Task: estimate the r²SCAN result for Cs2TlBi in Fm-3m.
Answer: volume 46.9 Å³/atom